Task: estimate the PBE0-D3(BJ)//ωB97X-D3(BJ) result for the gas-phase ligand exchange Rh(Me-amd)(CO)2 + SiH2Cl2 → RhCl(CO)2 + SiH2ClN(C(CH3)(NCH3))(CH3) (Me-amd: N,N'-dimethylacetamidinate) (remark: not checked against measurements; the saddle lies below the separated products; a lower saddle may exist).
Answer: activation enthalpy at 298 K (from separated reactants, singlet path) 20.9 kJ/mol

Task: estimate the PBE0-D3(BJ)//ωB97X-D3(BJ) result for the reaction of TiBr₄ with CH₃SH to form Ti(CH₃S)Br₃ and HBr in the gas phase (remark: the same calculation in ωB97M-V missed its lab check on activation energies).
Answer: activation enthalpy at 298 K (from separated reactants, singlet path) 57.9 kJ/mol